First-principles data

- CrSI [Pmmn]: r2SCAN+rVV10 density 4.56 g/cc, E$_{compound}$ − E$_{competing}$ phases 11 meV atom⁻¹, atomization energy per atom 3.62 eV atom⁻¹
- CuInGe$_2$P$_4$ [Pmn2$_1$]: r2SCAN+rVV10 density 4.55 g/cc, E$_{compound}$ − E$_{competing}$ phases 30 meV atom⁻¹, atomization energy per atom 3.80 eV atom⁻¹
- Al$_2$ZrO$_5$ [Pbam]: r²SCAN density 3.67 g/cc, E$_{compound}$ − E$_{competing}$ phases 141 meV atom⁻¹, atomization energy per atom 6.71 eV atom⁻¹
- tetragonal ErH6B [I4/mmm, No. 139]: r2SCAN+rVV10 density 4.35 g/cc, E$_{compound}$ − E$_{competing}$ phases 215 meV atom⁻¹
- h-BN-type MgO: r²SCAN density 3.04 g/cc, atomization energy per atom 5.19 eV atom⁻¹ [expt.: MgO (Fm-3m): cohesive energy 1000 kJ/mol; MgO (periclase, cubic, Fm-3m): density 3.6 g/cm³]
- Li$_2$Fe$_2$Os$_2$O$_9$ [P$\bar{3}$c1]: r²SCAN density 7.16 g/cc, E$_{compound}$ − E$_{competing}$ phases 29 meV atom⁻¹, atomization energy per atom 5.17 eV atom⁻¹
- TiIrO$_4$ [Pc], spin polarization neglected: r²SCAN density 7.96 g/cc, atomization energy per atom 5.93 eV atom⁻¹, Fermi-level density of states 0.363 per eV per atom
- Al2SbAs [R3m]: r2SCAN+rVV10 density 4.02 g/cc, E$_{compound}$ − E$_{competing}$ phases 44 meV atom⁻¹, atomization energy per atom 3.71 eV atom⁻¹
- AgFeO(SeO$_3$) [Pca2$_1$]: r2SCAN+U+rVV10 density 5.41 g/cc, E$_{compound}$ − E$_{competing}$ phases 84 meV atom⁻¹
- SrAgAuGe [Imm2]: r²SCAN density 8.76 g/cc, E$_{compound}$ − E$_{competing}$ phases 25 meV atom⁻¹, atomization energy per atom 3.53 eV atom⁻¹, Fermi-level density of states 0.27 per eV per atom
- ScIn$_3$Se$_6$ [P3m1]: r2SCAN+rVV10 density 5.24 g/cc, E$_{compound}$ − E$_{competing}$ phases 27 meV atom⁻¹, atomization energy per atom 3.81 eV atom⁻¹
- YCrMoN$_4$ [P2/m]: r²SCAN density 5.50 g/cc, E$_{compound}$ − E$_{competing}$ phases 246 meV atom⁻¹, atomization energy per atom 5.43 eV atom⁻¹, Fermi-level density of states 0.27 per eV per atom
- KOsBeH$_7$ [C2]: r²SCAN density 4.20 g/cc, E$_{compound}$ − E$_{competing}$ phases -2 meV atom⁻¹, atomization energy per atom 3.10 eV atom⁻¹
- Nb$_2$SeO$_6$ [Imm2]: r2SCAN+rVV10 density 4.48 g/cc, E$_{compound}$ − E$_{competing}$ phases 200 meV atom⁻¹, atomization energy per atom 5.91 eV atom⁻¹, Fermi-level density of states 0.06 per eV per atom
- Ca$_3$WInAs$_5$ [P1]: r²SCAN density 4.88 g/cc, E$_{compound}$ − E$_{competing}$ phases 258 meV atom⁻¹, atomization energy per atom 3.72 eV atom⁻¹
- SrAg$_2$F$_4$ [I4/mmm]: r2SCAN+rVV10 density 6.22 g/cc, atomization energy per atom 4.15 eV atom⁻¹
- Hf$_2$Ta$_4$Co$_6$Si [R$\bar{3}$m]: r²SCAN density 13.52 g/cc, E$_{compound}$ − E$_{competing}$ phases 62 meV atom⁻¹, atomization energy per atom 6.28 eV atom⁻¹, Fermi-level density of states 0.59 per eV per atom
- CuCoAuSe$_3$ [R3m]: r2SCAN+rVV10 density 7.95 g/cc, E$_{compound}$ − E$_{competing}$ phases 58 meV atom⁻¹, atomization energy per atom 3.71 eV atom⁻¹, Fermi-level density of states 0.36 per eV per atom
- LiBe$_4$P$_3$ [Cm]: r²SCAN density 2.08 g/cc, E$_{compound}$ − E$_{competing}$ phases 26 meV atom⁻¹, atomization energy per atom 3.80 eV atom⁻¹
- SrInRhO$_4$ [Pmn2$_1$]: r²SCAN density 7.08 g/cc, E$_{compound}$ − E$_{competing}$ phases 15 meV atom⁻¹, atomization energy per atom 4.91 eV atom⁻¹
- Sr2Y2Se5 [P4/mmm]: r²SCAN density 4.64 g/cc, E$_{compound}$ − E$_{competing}$ phases 293 meV atom⁻¹, atomization energy per atom 4.72 eV atom⁻¹, Fermi-level density of states 0.09 per eV per atom
- Li$_3$Te$_2$ [P4/nmm]: r²SCAN density 3.87 g/cc, E$_{compound}$ − E$_{competing}$ phases 118 meV atom⁻¹, atomization energy per atom 2.81 eV atom⁻¹, Fermi-level density of states 0.10 per eV per atom
- W$_3$N$_5$ [Cm]: r²SCAN density 12.44 g/cc, E$_{compound}$ − E$_{competing}$ phases 38 meV atom⁻¹, atomization energy per atom 6.47 eV atom⁻¹, Fermi-level density of states 0.02 per eV per atom [expt.: W0.6N (alloy, δ_H^IV, P63): density 10.63 g/cm³ (film, X-ray density from approximate composition)]
- Bi$_2$Sb$_2$Te$_3$ [R$\bar{3}$m]: r2SCAN+rVV10 density 7.34 g/cc, E$_{compound}$ − E$_{competing}$ phases 15 meV atom⁻¹, atomization energy per atom 2.75 eV atom⁻¹, Fermi-level density of states 0.02 per eV per atom
- Mg$_2$PdPt [I4/mmm]: r²SCAN density 9.35 g/cc, E$_{compound}$ − E$_{competing}$ phases -9 meV atom⁻¹, atomization energy per atom 4.13 eV atom⁻¹, Fermi-level density of states 0.23 per eV per atom
- KSbO3-type Bi$_3$Os$_3$O$_{11}$: r²SCAN density 11.15 g/cc, E$_{compound}$ − E$_{competing}$ phases -11 meV atom⁻¹, atomization energy per atom 4.90 eV atom⁻¹, Fermi-level density of states 0.22 per eV per atom
- SrYMgZr$_2$N$_5$ [P3m1]: r²SCAN density 5.41 g/cc, E$_{compound}$ − E$_{competing}$ phases 70 meV atom⁻¹, atomization energy per atom 5.89 eV atom⁻¹
- GdAlO$_3$ [R$\bar{3}$c]: r²SCAN density 7.49 g/cc, atomization energy per atom 6.80 eV atom⁻¹ [expt.: GdAlO3 (perovskite, Pnma): density 7.44 g/cm³ (from unit-cell volume)]
- Ca$_2$Y$_2$MnFeZr$_2$O$_{12}$ [Cc]: r²SCAN density 5.11 g/cc, E$_{compound}$ − E$_{competing}$ phases 48 meV atom⁻¹, atomization energy per atom 6.50 eV atom⁻¹
- RuIrSn$_6$ [Cmce], spin polarization neglected: r²SCAN density 9.31 g/cc, atomization energy per atom 4.21 eV atom⁻¹, Fermi-level density of states 0.515 per eV per atom
- ScTi$_3$Mo$_2$Al$_2$ [P$\bar{4}$m2]: GGA-PBEsol density 5.59 g/cc, E$_{compound}$ − E$_{competing}$ phases 78 meV atom⁻¹, Fermi-level density of states 0.72 per eV per atom
- LiAl(CO$_3$)$_2$ [R$\bar{3}$]: r²SCAN density 2.95 g/cc, E$_{compound}$ − E$_{competing}$ phases -48 meV atom⁻¹, atomization energy per atom 5.84 eV atom⁻¹